Computed values

With B3PW91, we obtain for AlCaInSe4 in No. 82 (ε_biax = -2% in the (100) plane) a calculated minimum vertical band gap of 3.699 eV.
Calculations on Ag2HgSiS4 in Pmn21 (-1.5% biaxial strain in the (001) plane) with WC yield a calculated minimum vertical band gap of 0.501 eV.
With MS2, we obtain for FeRuSnZr in No. 216 a calculated minimum vertical band gap of 0.665 eV.
Calculations on Ag2AlCu2Ga2InSe4Te4 in No. 5 (+2% biaxial (100) strain at constant perpendicular cell length) with HSE06 hybrid DFT yield a calculated minimum vertical band gap of 1.104 eV.
With DFT (PBEsol), we obtain for BeLi2SiTe4 in No. 1 (ε_biax = +3% in the (001) plane) a calculated minimum vertical band gap of 0.654 eV.
With optB86b-vdW+U, we obtain for MnO3Ti-II a calculated minimum vertical band gap of 2.507 eV.
With HSE06 hybrid DFT, we obtain for caesium hexafluorotantalate in No. 166 (at the lattice parameters of RbTaF6) a calculated minimum vertical band gap of 8.585 eV and a median ħω of optical transitions of 14.92 eV.
With MN12-SX, we obtain for Cl2I2K2Mg in No. 139 (pressure: 1 GPa) a calculated minimum vertical band gap of 4.944 eV and a median ħω of optical transitions of 9.245 eV.